DFT results

Formula; Symmetry; System; Method; Remark; Binding energy of a single interstitial H atom [eV]; Relaxation volume of one H interstitial [Å^3]; Change in total magnetization of the cell upon insertion of one H atom [μB]
SrCa2Pt; Pnma; interstitial H; r2SCAN meta-GGA; -; 0.84; -3.4; 0.00
PaNi2Si2; No. 139; interstitial hydrogen (H_i); r2SCAN meta-GGA; -; -0.36; 2.3; 0.00
SmNi2Si2; I4/mmm; interstitial H; DFT (PBEsol); 4f moments left out; -0.06; 2.0; 0.00
Tb2ScNi2; No. 12; interstitial hydrogen (H_i); r2SCAN meta-GGA; 4f moments left out; 0.88; -0.2; 0.00
Ac2Pt; Pnma; interstitial H; r2SCAN meta-GGA; -; 0.97; -6.2; 0.00
NdIr3B2; No. 191; interstitial hydrogen (H_i); r2SCAN meta-GGA; 4f moments left out; -0.62; 3.3; 0.00
LaNi4B; No. 191; interstitial hydrogen (H_i); r2SCAN meta-GGA; -; 0.31; 2.5; 0.00
Lu3Zr4Pd8; No. 107; interstitial hydrogen (H_i); r2SCAN meta-GGA; -; 0.92; 2.6; 0.00
Tb2ErNi2; No. 12; interstitial hydrogen (H_i); r2SCAN meta-GGA; 4f moments left out; 0.97; 1.5; -1.11
HoPaAl4; No. 191; interstitial hydrogen (H_i); r2SCAN meta-GGA; 4f moments left out; 0.13; 5.5; 0.86
Ir6Sn5B2; P-62m; interstitial H; DFT-LDA; -; -0.49; 6.6; 0.00
Lu2ScNi2; No. 148; interstitial hydrogen (H_i); r2SCAN meta-GGA; -; 0.94; -1.8; 0.00
TbSc2Ni3Sb3; No. 119; interstitial hydrogen (H_i); DFT (PBEsol); 4f moments left out; -0.78; 3.0; 0.00
HoAl2; No. 227; interstitial hydrogen (H_i); r2SCAN meta-GGA; 4f moments left out; -0.12; 2.5; 0.00
ReAl12; No. 204; interstitial hydrogen (H_i); r2SCAN meta-GGA; -; -0.62; 2.6; 0.00
UCu4Al8; No. 139; interstitial hydrogen (H_i); r2SCAN meta-GGA; -; -0.57; 1.6; 0.04
EuYAl4; F-43m; interstitial H; r2SCAN meta-GGA; -; -0.15; 2.9; 0.34
CaNi4B; P6/mmm; interstitial H; r2SCAN meta-GGA; -; 0.51; 2.7; 0.00
Mo2CuAl5; No. 115; interstitial hydrogen (H_i); r2SCAN meta-GGA; -; -0.61; 2.5; 0.00
Sm2MgSiO6; No. 148; interstitial hydrogen (H_i); r2SCAN meta-GGA; 4f moments left out; -3.40; 5.1; 1
LuCoGa5; P4/mmm; interstitial H; r2SCAN meta-GGA; -; -0.65; 3.4; 0.00
hexagonal Mg2Ni; -; interstitial hydrogen (H_i); r2SCAN meta-GGA; -; 0.38; 4.6; 0.00
Y3Pd; No. 62; interstitial hydrogen (H_i); r2SCAN meta-GGA; -; 1.00; 1.8; -0.86
LuIrB4; No. 65; interstitial hydrogen (H_i); r2SCAN meta-GGA; -; -1.65; 2.9; 0.00
Sc2MgZrAs4; No. 65; interstitial hydrogen (H_i); r2SCAN meta-GGA; -; -1.06; 2.2; 0.00
Sc2ZrNbN4; No. 123; interstitial hydrogen (H_i); r2SCAN meta-GGA; -; -1.73; 3.5; 0.00
LaPd3; No. 194; interstitial hydrogen (H_i); r2SCAN meta-GGA; -; 0.51; 3.8; 0.00
BaPd5; P6/mmm; interstitial H; r2SCAN meta-GGA; -; 0.30; 4.2; 0.00
LaSmThAl6; No. 183; interstitial hydrogen (H_i); r2SCAN meta-GGA; 4f moments left out; 0.60; -2.3; 0.00
LuPd; No. 62; interstitial hydrogen (H_i); r2SCAN meta-GGA; -; 0.19; 3.1; 0.00
DyHfGa6; No. 225; interstitial hydrogen (H_i); r2SCAN meta-GGA; 4f moments left out; -0.88; 5.1; 0.00
Dy2NiCu2Si5; No. 99; interstitial hydrogen (H_i); r2SCAN meta-GGA; 4f moments left out; -0.58; 3.1; 0.00